ordered Au3I0.5Br1.5 (Cmcm) / r2SCAN meta-GGA / theoretical direct band gap: 1.87 eV
PH2F3 (Cmc21) / r2SCAN+D4 / volume: 11.1 Å^3/atom
TiOsP (Pnma) / r2SCAN+rVV10 / volume: 13.8 Å^3/atom
TaFe3Sb2 (P-4m2) / r2SCAN meta-GGA / formation energy: 0.06 eV/atom
LuZnAsO (P4/nmm) / HSE06 hybrid DFT / volume: 16.8 Å^3/atom
NaCaCl3 (Imm2) / r2SCAN+rVV10 / decomposition energy (negative if stable): 28 meV per atom
Mn5Ge2P (Cmcm) / r2SCAN meta-GGA / formation energy: -0.27 eV/atom
MnGaAlTe4 (I-4) / r2SCAN meta-GGA / crystal density: 4.94 g/cm^3 / decomposition energy (negative if stable): 13 meV per atom / cohesive energy E_c: 3.19 eV/atom
NaZr2VSe4 (R-3m) / r2SCAN+rVV10 / largest site-resolved magnetic moment: 2.28 Bohr magnetons / spontaneous magnetization: 0.00 T / modulus of the electron spin polarization P(E_F): 0.0 % / energy gain of the FM state over the most stable alternative spin configuration: -25 meV per magnetic atom
Pb2RuI6 (P21/c) / r2SCAN+rVV10 / formation energy: -0.48 eV/atom
LiMn2FeO4 (Pmn21) / HSE06 hybrid DFT / theoretical direct band gap: 2.66 eV / crystal density: 4.05 g/cm^3
K2PH2 (Cm) / DFT (PBEsol) / formation energy: -0.28 eV/atom